- GaN(10$\bar{1}$0) surface with one NH$_{2}$ on every surface Ga atom and one H on every surface N atom, etch step *Ga + *NH + HF(g) + H2O(g) → *Ga-F + *NH-H + H2O(g) (HF splitting its H-F bond over Ga and NH, with H2O as the proton's relay), computational cell spanning 0.99 nm² in the surface plane: RPBE//r2SCAN+rVV10 (remark: not checked against measurements) total adsorption energy of the two co-adsorbed reactants (negative for exothermic adsorption) -0.76 eV, overall reaction energy (isolated reactants to isolated products) 2.10 eV, reaction energy from separated reactants to separated products at the most favorable site found 1.40 eV, energy change on forming the adsorbed products from the separated reactants 1.70 eV
- bare (100)-oriented TiN surface, one impact of a neutral 50 eV Ar atom, normal incidence, impact line 0.63 Å from a top N atom and 1.49 Å from a Ti atom 0.2 Å below the top, slab at 0 K: r2SCAN molecular dynamics (remark: not checked against measurements; one trajectory, not a mean) number of unhealed bond breaks in the slab 0.00
- reaction [La(C$_{2}$H$_{3}$O$_{2}$)(H$_{2}$O)$_{8}$]²⁺ ⇌ [La(C$_{2}$H$_{3}$O$_{2}$)(OH)(H$_{2}$O)$_{7}$]⁺ + H⁺ in aqueous solution, ligand, in any protonation state: acetate: PBE0-D3(BJ)/SMD//B3LYP-D4 with 12 explicit outer waters (remark: the same calculation in ωB97M-V/SMD missed its lab check; the method's mean absolute error on like measurements is 2.2 log units) acid dissociation constant (pKa) at 25 °C 8.5
- Ru(0001)-(2×2)-O (hcp hollow, 1/4 ML), band of the skeletal bend at C bonded to three C and Pt (mixed with the skeletal bend at Pt bonded to seven C and two Ru; skeletal bend at CH bonded to two C and Pt; the lower in wavenumber of 2 such; one mode per cell) at the reacting site after the step Pt(MeCp)Me3 → Pt(MeCp)Me2* + Me*, cell covering 1.0 square nanometres: GGA-PBEsol (remark: such values missed their lab check in r2SCAN+rVV10; the product may have lower forms) harmonic frequency 324 cm-1
- Nb substituting for Rh at the Σ3 (112)[1-10] symmetric tilt grain boundary in CsCl-type RhAl, substituting on the most open Rh site, one solute atom per 0.87 nm²: r2SCAN meta-GGA (remark: not checked against measurements) segregation energy E$_{seg}$ (zero: solute substituting in bulk RhAl, negative: bound) -0.96 eV
- aqueous [Ba(H2PO4)(H2O)8]⁺, capped square antiprismatic, singlet, ligand bound by 1 phosphoryl O, protonated at phosphoryl O ×2; ligand, in any protonation state: phosphate: ωB97M-V/SMD//B3LYP-D4 with no outer waters bond order (Wiberg) between Ba and the ligand phosphoryl O 0.05, maximum Ba–OH₂ Wiberg bond index 0.04
- Cl_O in a-Ga$_{2}$O$_{3}$, O site, first coordination shell in the undefected structure: 3 Ga at 1.86, 1.86, 1.91 Å: DD-PBE0 (remark: a learned potential made the glass; not checked against measurements; one site in one model) Fermi level, counted upwards from the conduction band minimum, at which the ion takes two electrons and parts into a neutral O vacancy and a distant ion (charge +1) -1.07 eV
- amorphous ternary oxide containing gallium and zinc in a mole ratio of 1 to 1, O atom (of those within 4 Å) whose 1s level changes most at an O vacancy holding one H (charge -1; with two electrons trapped on metals): r2SCAN ΔSCF (remark: not checked against measurements; a learned potential made the glass; some sites may ionize in a larger cell; some sites aren't minima in HSE06; some sites include a lasting rearrangement of the glass) 1σ width of the O 1s core-level shift (CLS) distribution for 27 sites 0.40 eV
- gaseous ReO2F, name: fluorodioxorhenium: G0W0@ωB97X-D3(BJ)//ωB97X-D3(BJ) (remark: not checked against measurements) negative of the energy of occupied level 13 relative to vacuum, counted from the highest, degenerate levels grouped 37.7 eV
- hexagonal lanthanum oxide, Sr$_{\mathrm{La}}$-Si$_{\mathrm{La}}$ complex, charge -2, C1 symmetry, atom: the defect's Si, with 3 O as neighbours: r2SCAN meta-GGA (remark: the structure may be metastable in r2SCAN) highest local vibrational mode (LVM) frequency with only this atom allowed to move 492 cm-1, single-atom vibrational frequency along the axis of intermediate stiffness with all other atoms frozen 468 cm-1, Einstein wavenumber along the softest principal axis (all other atoms fixed) 354 cm-1
- silicon (Si), Co$_{\mathrm{i}}$, charge 0, spin 1/2, about D3d symmetry, nucleus: Co with 6 Si at 2.33 Å, part of the defect and with the most spin: DD-PBE0 on HSE06 geometries (remark: transition-metal guests' couplings missed their lab check; not HSE06's ground state; the orbital term is left out, and may be large) one-third of the trace of the ⁵⁹Co hyperfine tensor 203 MHz, anisotropic ⁵⁹Co hyperfine parameter b (A∥ = a + 2b) 137 MHz
- nickel (Ni) in #225, suspended (111)-oriented film, 1.4 nm in thickness,, number of atomic layers: 7, T: 300 K, transport axis: [1$\bar{2}$1]: RPBE on rescaled PBEsol geometries (remark: not checked against measurements) ballistic conductance normalised to width 26.7 G₀/nm, Sharvin conductance per unit area 1.44 ×10¹⁵ S/m², ballistic conductance per unit area relative to bulk 0.832, ratio of electrical conductivity to that of the bulk for a common constant relaxation time 0.862, percentage of ballistic conductance carried by majority-spin electrons 33 %
- aluminum antimonide (AlSb), N$_{\mathrm{Sb}}$, q = -1, S = 1/2, n$_{def}$ = 1 × 10²⁰ cm⁻³, no scattering by free electrons or holes: PBEsol (partly with r2SCAN force constants) + T-matrix and Boltzmann transport (remark: the same calculation in r2SCAN missed its lab check on dopants that give free carriers; the defect's scattering is probably a little low; leaves out scattering by the defect's spin or reorientation) phonon thermal conductivity at 200 K 25.9 W/m-K, phonon thermal conductivity at 400 K 15.1 W/m-K, phonon thermal conductivity at 600 K 10.7 W/m-K
- bare monoclinic HfO2(-111), O atom (in C9H21O3Ti; bonded to C and Ti) of the adsorbed product of the step Ti(OiPr)4 → Ti(OiPr)3* + OiPr*, coverage 0.76 per nm²: r2SCAN on r2SCAN+rVV10 geometries (remark: the product may have lower forms) ground-state QTAIM charge of O -1.12 e, Bader charge of O with the core hole (hole charge included) -0.69 e, adsorbate's uptake of Bader electrons in response to core ionisation (overstates the charge transfer) 0.27
- trimolybdenum silicide (Mo$_{3}$Si) in #223, bound Cl–vacancy pair, with the vacancy on the Si site,, Cl coordinated by 12 Mo, vacancy formation energy included, Cl referenced to Cl$_{2}$ gas and removed Si to elemental Si: r2SCAN meta-GGA (remark: not checked against measurements) E$_{sol}$ (no ZPE) 5.13 eV, ZPE-corrected solution energy 5.14 eV
- a 5-atom Ta cluster on β-Si3N4(10-10) with 4.5 NH2 and 4.5 NH per nm², lowest form found, unreacted with the surface: rev-vdW-DF2 (remark: the same calculation in r2SCAN+rVV10 missed its lab check; may include a change of the surface itself; a much lower form may have been missed; rests on an intact structure that is metastable against reacting with the surface; the flat form may be barely stable, or a saddle; the flat form isn't level) energy gain per atom on clustering of isolated adatoms (positive if clustering is favourable) 3.62 eV, E_(N−1) + E$_{1}$ − E$_{N}$ (adsorbed clusters and isolated adatom) 5.03 eV, per-atom energy with the bulk metal as zero 2.82 eV, binding energy per atom relative to free atoms (positive = bound) 5.44 eV, splitting energy into 3-atom + 2-atom adsorbed clusters 5.88 eV